compound & symmetry & case & functional & remark & result & observed \\
\hline
TiSiC$_2$ & #156 & +2% axial strain in the [1$\bar{1}$00] direction & DFT-PBE & - & volume 12.0 Å³/atom & - \\
tin copper antimonide (SnCu$_2$Sb) & #187 & - & PET-OMat-S (machine-learned potential) & - & energy of formation 0.00 eV/atom & - \\
ScAu2In & Fm-3m & - & PET-OMAD-S (machine-learned potential) & without LO-TO splitting & top optical phonon 180 cm-1 & - \\
NaCl-type SnSb & - & - & DFT-PBEsol & - & density of states within about 0.2 eV of the Fermi level 0.443 states/eV per atom; mean Fermi velocity 13.60 10⁵ m/s; shear modulus (Hill average) 28.48 GPa; Young's modulus (Hill average) 73.67 GPa; elastic constant C11 142.3 GPa; elastic constant C12 18.02 GPa & - \\
NaTl-type LiGa & - & - & vdW-DF2 & without LO-TO splitting & top optical phonon 292 cm-1 & - \\
Ti$_3$BPb & #221 & - & DFT-PBEsol & - & Poisson's ratio (Hill average) 0.242; longitudinal speed of sound in a polycrystal 5.679 km/s; transverse speed of sound in a polycrystal 3.312 km/s; elastic Debye temperature 434.6 K & - \\
intermetallic TiRhAl$_2$ & #156 & - & DFT (r2SCAN) & - & lowest optical phonon at the zone centre (negative if imaginary) 92.02 cm⁻¹ & - \\
rock salt RbH & - & - & DFT-PBE & - & shear modulus (Hill average) 8.55 GPa; Young's modulus (Hill average) 20.51 GPa; elastic constant C11 24.13 GPa; elastic constant C12 5.03 GPa; elastic constant C44 7.94 GPa & - \\
3C-SiC & #216 & - & DFT-PBE & - & hole mass (harmonic mean over directions) 0.491 m_e & hole mass = 0.45 m_e (3C) \\
α-Sn & - & at p = 1 GPa & PBE+D3(BJ) & - & density of states within about 0.2 eV of the Fermi level 0.053 states/eV per atom & - \\
intermetallic CsAu & #221 & -3.6% axial strain in the [001] direction & DFT (r2SCAN) & - & mean electron mass 0.24 m_e & - \\
intermetallic W$_2$IrAg & #25 & - & DFT (r2SCAN) & - & energy of formation 0.28 eV/atom & - \\
beta-Mg$_2$Si & - & +1.6% [111] uniaxial strain, lateral dimensions fixed & PET-MAD-S 1.6 (machine-learned potential) & - & energy relative to the unstrained cell 2.074 meV/atom; uniaxial stress, positive in tension 1.902 GPa & - \\
InBPSb & #160 & - & WC & - & calculated smallest direct gap 0.623 eV & - \\
cubic Na$_2$S & - & - & DFT-PBE & doubtful & hole mass (harmonic mean over directions) 0.990 m_e & - \\
zirconium nitride (ZrN) & #194 & - & PET-OMat-S (machine-learned potential) & - & lowest optical phonon at the zone centre (negative if imaginary) 167.1 cm⁻¹ & - \\